Simulation summary

## aluminum substituted for copper at the (101)[010] symmetrical tilt grain boundary in theta-CuAl2, substituting for Cu on the boundary plane, one antisite atom per 0.92 nm²
DFT-r2SCAN results
remark: not checked against measurements; a lower structure of the clean boundary exists
energy change on moving the solute from a substitutional site in bulk CuAl2 to the segregation site: -0.02 eV